compound & space group & system & measured & theory & result \\
\hline
Mn$_2$Co$_2$N & P4/mmm & +2% biaxial strain in the (110) plane & - & GGA-PBEsol & a-axis length 3.731 Å; c-axis length 3.731 Å; ρ 7.734 g/cm3; average nearest-neighbor distance 2.012 Å; shortest Co nearest-neighbour distance 1.866 Å; distance from cobalt to the furthest atom in its first coordination sphere 2.679 Å \\
PdAuSn8 & C222 & - & - & GGA-PBE & a-axis length 6.625 Å; b-axis lattice constant 11.78 Å; c-axis length 6.542 Å; ρ 8.151 g/cm3; average nearest-neighbor distance 2.841 Å \\
WMo3Te8 & Pmm2 & +1% uniaxial strain along [100] & - & rev-vdW-DF2 & a-axis length 3.570 Å; b-axis lattice constant 14.04 Å; c-axis length 6.110 Å; ρ 8.090 g/cm3; average nearest-neighbor distance 2.730 Å; shortest Te nearest-neighbour distance 2.729 Å \\
Hf$_2$ZrO$_6$ & I4/mmm & at 8 GPa & - & GGA-PBEsol & a-axis length 3.537 Å; c-axis length 15.00 Å; ρ 9.630 g/cm3; average nearest-neighbor distance 2.165 Å; average Zr-site bond length (8 nearest neighbors) 2.167 Å \\
TeSe$_3$ & P4/mmm & -0.8% uniaxial strain along [001] & - & r²SCAN & a-axis length 5.793 Å; c-axis length 2.947 Å; ρ 6.119 g/cm3; average nearest-neighbor distance 2.897 Å; shortest Se nearest-neighbour distance 2.897 Å; distance from selenium to the furthest atom in its first coordination sphere 2.947 Å \\
Hf$_3$ZrO$_8$ & P$\bar{4}$2m & - & - & GGA-PBEsol & a-axis length 5.036 Å; c-axis length 5.142 Å; ρ 9.610 g/cm3; average nearest-neighbor distance 2.057 Å; distance from hafnium to the furthest atom in its first coordination sphere 2.060 Å \\
YInAl$_2$N$_4$ & P2/m & - & - & GGA-PBEsol & a-axis length 5.343 Å; b-axis lattice constant 3.145 Å; c-axis length 5.443 Å; ρ 6.015 g/cm3; average nearest-neighbor distance 2.137 Å; lattice parameter β (conventional cell) 108.7 deg \\
Ag$_2$PbGeS$_4$ & I$\bar{4}$ & - & - & GGA-PBEsol & a-axis length 5.704 Å; c-axis length 11.96 Å; ρ 5.323 g/cm3; average nearest-neighbor distance 2.387 Å \\
BN & P$\bar{6}$m2 & +2% biaxial strain in the (0001) plane & unstrained BN (cubic, F-43m): density 3.5 g/cm³ (approximate); unstrained BN (α, hexagonal, P-6m2): a = 2.504, c = 6.661 Å & rev-vdW-DF2 & a-axis length 2.561 Å; c-axis length 6.481 Å; ρ 2.239 g/cm3; average nearest-neighbor distance 1.478 Å; shortest N nearest-neighbour distance 1.478 Å; distance from nitrogen to the furthest atom in its first coordination sphere 1.478 Å \\
Ta$_5$P$_6$ & P6$_3$/mcm & +1% uniaxial strain along [11-20] & - & GGA-PBE & a-axis length 6.052 Å; c-axis length 11.72 Å; ρ 9.681 g/cm3; average nearest-neighbor distance 2.510 Å; shortest Ta nearest-neighbour distance 2.507 Å; distance from tantalum to the furthest atom in its first coordination sphere 2.597 Å \\
Hf$_5$SnN$_6$ & C2/m & -1.2% biaxial strain in the (010) plane & - & GGA-PBEsol & a-axis length 5.562 Å; b-axis lattice constant 9.758 Å; c-axis length 5.566 Å; ρ 12.76 g/cm3; average nearest-neighbor distance 2.227 Å; shortest Hf nearest-neighbour distance 2.184 Å \\
berndtite (SnS$_2$) & P$\bar{3}$m1 & - & a = 3.65, c = 5.89 Å (CdI2 type), density 4.5 g/cm³ (berndtite, synthetic) & PBE+D3(BJ) & a-axis length 3.669 Å; c-axis length 5.806 Å; ρ 4.484 g/cm3; average nearest-neighbor distance 2.583 Å; shortest S nearest-neighbour distance 2.583 Å; distance from sulfur to the furthest atom in its first coordination sphere 2.583 Å \\
InGaPAs & Cm & - & - & GGA-PBE & a-axis length 13.73 Å; b-axis lattice constant 4.127 Å; c-axis length 7.169 Å; ρ 4.822 g/cm3; average nearest-neighbor distance 2.470 Å; lattice parameter β (conventional cell) 99.89 deg \\
WRuO$_4$ & Cmmm & +1.2% biaxial strain in the (001) plane & - & GGA-PBE & a-axis length 6.899 Å; b-axis lattice constant 6.992 Å; c-axis length 2.797 Å; ρ 8.588 g/cm3; average nearest-neighbor distance 1.989 Å; shortest Ru nearest-neighbour distance 2.045 Å \\
Pb$_4$SeTe$_3$ & R$\bar{3}$m & - & - & DFT-LDA & a-axis length 4.458 Å; c-axis length 43.63 Å; ρ 8.562 g/cm3; average nearest-neighbor distance 3.134 Å \\
MnRhNiSn & F$\bar{4}$3m & at 10 GPa & - & GGA-PBEsol & a-axis length 6.005 Å; ρ 10.28 g/cm3; average nearest-neighbor distance 2.600 Å; shortest Sn nearest-neighbour distance 2.600 Å; distance from tin to the furthest atom in its first coordination sphere 2.600 Å; ΔV/V -4.862 % \\
NiBi$_2$ & C2/m & -0.8% biaxial strain in the (001) plane & - & GGA-PBE & a-axis length 12.96 Å; b-axis lattice constant 4.072 Å; c-axis length 5.594 Å; ρ 10.91 g/cm3; average nearest-neighbor distance 2.704 Å; shortest Ni nearest-neighbour distance 2.621 Å \\
Co2Ag3Cu11 & P3m1 & -0.8% uniaxial strain along [0001] & - & DFT-LDA & a-axis length 2.586 Å; c-axis length 32.90 Å; ρ 9.939 g/cm3; average nearest-neighbor distance 2.491 Å; shortest Cu nearest-neighbour distance 2.446 Å; distance from copper to the furthest atom in its first coordination sphere 2.685 Å \\
SnSi$_4$C$_5$ & P3m1 & -3.6% biaxial strain in the (0001) plane & - & GGA-PBE & a-axis length 3.082 Å; c-axis length 13.27 Å; ρ 4.428 g/cm3; average nearest-neighbor distance 1.896 Å; shortest Sn nearest-neighbour distance 2.038 Å; distance from tin to the furthest atom in its first coordination sphere 2.196 Å \\
Hf$_9$Zr & P$\bar{6}$m2 & - & - & GGA-PBEsol & a-axis length 3.161 Å; c-axis length 25.00 Å; ρ 13.03 g/cm3; average nearest-neighbor distance 3.088 Å \\
ZnAl$_2$SnO$_6$ & P$\bar{3}$m1 & - & - & PBE+D3(BJ) & a-axis length 3.113 Å; c-axis length 13.50 Å; ρ 4.895 g/cm3; average nearest-neighbor distance 1.898 Å \\
In$_3$Te$_2$S & I4/mmm & at 3 GPa & - & r²SCAN & a-axis length 4.235 Å; c-axis length 17.67 Å; ρ 6.621 g/cm3; average nearest-neighbor distance 2.832 Å; shortest Te nearest-neighbour distance 2.975 Å; distance from tellurium to the furthest atom in its first coordination sphere 3.169 Å \\
MgSnN$_2$ & R3m & +1% biaxial strain in the (11-20) plane & - & GGA-PBEsol & a-axis length 3.425 Å; c-axis length 16.98 Å; ρ 4.979 g/cm3; average nearest-neighbor distance 2.052 Å; shortest Mg nearest-neighbour distance 2.070 Å; distance from magnesium to the furthest atom in its first coordination sphere 2.166 Å \\
Ga$_2$PAs & Cm & - & - & GGA-PBEsol & a-axis length 13.18 Å; b-axis lattice constant 3.915 Å; c-axis length 11.13 Å; ρ 4.727 g/cm3; average nearest-neighbor distance 2.360 Å; lattice parameter β (conventional cell) 115.8 deg \\